We ran SevenNet-0 (machine-learned potential) on trigonal In1 Mo2 O8 Rb1 [P-3m1] (remark: without LO-TO splitting) and found that its top zone-centre optical mode is 920 1/cm.

When Ba3Sr3As2PBr3 [Cm] (+2.4% biaxial strain in the (010) plane) is calculated with SevenNet-0 (machine-learned potential), the E(ε) − E(0) is 4.960 meV per atom and the average of the two in-plane principal stresses (tension taken as positive) is 0.807 GPa.

We ran DFT (LDA) on monoclinic Ge3 Se3 Sn1 Te1 [Pm] and found that its average electron effective mass is 0.43 m0.

When TiNbWN3 [P-6] is calculated with r²SCAN+SOC, the E_form is -1.23 eV/atom.

When tetragonal As2 Mg2 Sr1 [I4/mmm] is calculated with SCAN, the average electron effective mass is 0.27 m0.

When monoclinic Ag2 In3 Ir1 [P2/m] is calculated with HSE12s, the calculated energy band gap is 0.00 eV.

We ran B3PW91 on trigonal Cd2 Hg1 Mg3 S6 [P3m1] and found that its cell volume per atom is 24.4 Å³ per atom.

We ran DFT (r2SCAN) on ScNbSe4 [C2/m] and found that its lowest zone-center optical phonon frequency (negative if imaginary) is -76.99 1/cm.